Computed values

According to r²SCAN, Sc2GeO5 (space group C2/c) (+1% uniaxial strain along [010]) (remark: without LO-TO splitting) has a highest zone-center phonon of 841 cm⁻¹.

At the PET-OMat-S (machine-learned potential) level, PbIn2Zr5 (space group I4/mmm) (remark: without LO-TO splitting) shows a highest zone-center phonon of 188 cm⁻¹.

According to PET-OMat-S (machine-learned potential), GaZn2Lu (space group Cmcm) (remark: without LO-TO splitting) has a highest zone-center phonon of 216 cm⁻¹.

According to SevenNet-l3i5 (machine-learned potential), ZrTiPd2Cu2Al2 (space group P-4m2) (remark: without LO-TO splitting) has a highest zone-center phonon of 279 cm⁻¹.